Simulation summary

formula, symmetry, case, method, remark, result, observed
TiPtAl, P63/mmc, -, HSE06 hybrid DFT, -, calculated band gap 0.00 eV, -
orthorhombic GeSi5C6, "Pmm2, No. 25", -, GFN1-xTB (tight binding), -, volume 11.4 Å³ per atom, -
A15 IrMo3, -, -, r2SCAN meta-GGA, -, volume 15.4 Å³ per atom, -
rhombohedral ZnHg4S4Se, "R3m, No. 160", -, PBEsol+D3(BJ), -, formation energy -0.30 eV per atom, -
tetragonal MoWSr2O8, "I-4, No. 82", -, HSE06 hybrid DFT, -, density 5.452 g/cm³; mean distance to the nearest neighbour 1.907 Å; lattice constant a 5.435 Å; lattice constant c 12.03 Å; mean distance from Sr to its 8 nearest neighbours 2.615 Å, -
TaNbMoNi, F-43m, -, sX-LDA, -, calculated band gap 0.00 eV, -
tetragonal CaRb2Cl2I2, "I4/mmm, No. 139", -1% biaxial strain in the (001) plane, r2SCAN meta-GGA, -, "energy relative to the unstrained cell 1.253 meV/atom; mean in-plane stress, positive in tension -0.536 GPa", -
orthorhombic TiW3C4, "Amm2, No. 38", -, DFT (PBEsol), -, volume 10.3 Å³ per atom, -
trigonal Al4CuAg2Rh, "P3m1, No. 156", -, r2SCAN meta-GGA, -, density of states within about 0.2 eV of the Fermi level 0.232 states/eV per atom, -
monoclinic TiZr2S3H3I3, "Cm, No. 8", -, rVV10, without LO-TO splitting, highest zone-center phonon 1113 cm⁻¹, -
chalcopyrite ZnGeP2, I-42d, -1.5% biaxial strain in the (001) plane, r2SCAN meta-GGA, -, lowest optical phonon at the zone centre (negative if imaginary) 100.9 cm⁻¹; mean electronic relative permittivity 10.55; long-wavelength refractive index (mean over directions) 3.248, "unstrained ZnGeP2 (chalcopyrite, I-42d): electronic permittivity = 10.07, refractive index = 3.1 (mid-infrared)"
Hg2Cu3S5, R3m, -, r²SCAN+D4, -, density of states within about 0.2 eV of the Fermi level 0.628 states/eV per atom, -
monoclinic Pt6Si3Ge, "C2/m, No. 12", -, r2SCAN meta-GGA, -, density 14.37 g/cm³; mean distance to the nearest neighbour 2.490 Å; lattice constant a 12.13 Å; lattice constant b 3.362 Å; lattice constant c 7.518 Å; β of the conventional cell 90.76 °, -
monoclinic GaSeCl, "P21/m, No. 11", -, SevenNet-0+D3(BJ) (machine-learned potential), doubtful: it relaxed to a cell whose proportions differ from the given one's by over 8%, volume 25.5 Å³ per atom, -
tetragonal GaNi2Co, "P4/mmm, No. 123", -2% uniaxial strain along [001], OFR2, -, magnetic moment 0.51 μB per atom, -
rhombohedral Ga2B5As2Sb5, "R3m, No. 160", -, r2SCAN meta-GGA, without LO-TO splitting, highest zone-center phonon 628 cm⁻¹, -